ordered Mo0.75W0.25Te2 in Pm was studied in r2SCAN+D3(BJ), where its ΔE_f equals -0.24 eV per atom.
Na2TcI6 in R-3 was studied in LDA (remark: doubtful: it includes the strain energy of another functional's geometry), where its ΔE_f equals -0.86 eV per atom.
Within SG4, Y3PtGa3Sn2 in P-62m (remark: doubtful: it includes the strain energy of another functional's geometry) is found to have a ΔE_f of -0.81 eV per atom.
Within PBEsol, Mg2SSe in Pmn21 is found to have a ΔE_f of -1.31 eV per atom.
Within vdW-DF3-opt1, HfV2Ga4 in I4/mmm (remark: doubtful: it includes the strain energy of another functional's geometry) is found to have a ΔE_f of -0.37 eV per atom.
Within r2SCAN+SOC, InAl2B2As5 in Cm (remark: doubtful: it includes the strain energy of another functional's geometry) is found to have a ΔE_f of -0.18 eV per atom.
Within SCAN, BaSrPt2Pb6 in Amm2 (remark: doubtful: it includes the strain energy of another functional's geometry) is found to have a ΔE_f of -0.57 eV per atom.
Within MACE-MPA-0 (machine-learned potential), Ba4Cu2O4IClBr2 in Amm2 is found to have a ΔE_f of -2.01 eV per atom.
MoPt3 in I4/mmm was studied in r2SCAN, where its ΔE_f equals -0.29 eV per atom.
Within MACE-MPA-0 (machine-learned potential), Nb2Sn in I4/mmm is found to have a ΔE_f of -0.14 eV per atom.
Within OFR2, AlB3P2As2 in P3m1 (remark: doubtful: it includes the strain energy of another functional's geometry) is found to have a ΔE_f of -0.13 eV per atom.
SrCa2ZnO4 in Cmcm was studied in PBEsol, where its ΔE_f equals -2.57 eV per atom.